r2SCAN run on Pd4ZnAl3 in P4/mmm, (103) surface finished: surface energy = 1.44 J/m2
r2SCAN+rVV10 run on VReS4 in Pbcm, (001) surface finished: surface energy = 0.19 J/m2
r2SCAN run on O₆Pd₂Ti (210) in P4₂/mnm (remark: may be polar) finished: surface energy = 1.48 J/m2
r2SCAN+rVV10 run on GaLiSe₄Si (100) in I4̄ finished: surface energy = 0.63 J/m2
r2SCAN run on OsGeSi in Cmce, (211) surface finished: surface energy = 1.68 J/m2
r2SCAN run on As₂Ca₂GeLa₃N (111) in Cmcm finished: surface energy = 0.92 J/m2
r2SCAN+rVV10 run on CdCs₂SnTe₄ (101̄) in C2/c finished: surface energy = 0.22 J/m2
r2SCAN run on CaTiO₃ (calcium titanium trioxide) in R3c, (022̄1) surface plane finished: surface energy = 1.33 J/m2
r2SCAN run on BaGeO₆Te (0001) in P312 finished: surface energy = 0.94 J/m2
r2SCAN run on CoGa4Al in I4/mcm, (100) surface, no spin finished: surface energy = 1.06 J/m2
r2SCAN run on B₂TiW (013) in Amm2 finished: surface energy = 3.72 J/m2
r2SCAN+rVV10 run on B₂BeCN₄ (010) in Cm finished: surface energy = 2.70 J/m2
r2SCAN run on CuGaGeSiAsP3 in P1, (1-10) surface (remark: may be polar) finished: surface energy = 0.95 J/m2
r2SCAN run on half-Heusler MnIrSb in F-43m, (331) surface finished: surface energy = 1.29 J/m2
r2SCAN+rVV10 run on NO₂F (nitryl fluoride) in C2/c, (101̄) surface plane finished: surface energy = 0.11 J/m2
PBEsol run on Be₃V₂Zn (202̄1) in P6₃/mmc finished: surface energy = 2.78 J/m2
r2SCAN+U run on Lu2BiGa3Mo2O12 in I41/acd, (101) surface finished: surface energy = 1.50 J/m2
r2SCAN run on O₁₂Y₄Zr₃ (111̄) in C2/m finished: surface energy = 0.95 J/m2
r2SCAN+rVV10 run on K₂MnO₇V₂ (101) in P4̄2₁m finished: surface energy = 0.55 J/m2
r2SCAN run on Cs2KSc(BO3)2 in P21, (100) surface finished: surface energy = 0.45 J/m2
r2SCAN run on β-copper aluminum dioxide (210) finished: surface energy = 1.19 J/m2
r2SCAN+rVV10 run on BH₆P (310) in Pmn2₁ finished: surface energy = 0.12 J/m2
r2SCAN run on MgZn4InAlO8 in R3m, (11-23) surface finished: surface energy = 1.36 J/m2
r2SCAN run on Re6OsIr in P-6m2, (10-11) surface finished: surface energy = 3.67 J/m2
r2SCAN run on Cs₂HfMgO₄ (101) in I4̄ (remark: perhaps lowered by a distortion) finished: surface energy = 0.60 J/m2
r2SCAN run on Nb₃W (010) in Cmme finished: surface energy = 2.57 J/m2
PBEsol run on HfPt₄TiZn₂ (111) in P4/mmm finished: surface energy = 2.12 J/m2
r2SCAN run on Ir₂Sb₂TaY (213) in I4̄2d (remark: may be polar) finished: surface energy = 1.83 J/m2
r2SCAN+U run on CaO₆Ra₂W (100) in Fm3̄m finished: surface energy = 1.07 J/m2
r2SCAN run on La₃Mn₄Sn₄Sr (101̄) in Pm finished: surface energy = 0.83 J/m2
r2SCAN run on LaLiMg₂ (110) in Fm3̄m finished: surface energy = 0.73 J/m2
r2SCAN run on Ca₃GeMg₆Si₃Sn (101̄4) in P6₃ (remark: may be polar) finished: surface energy = 0.99 J/m2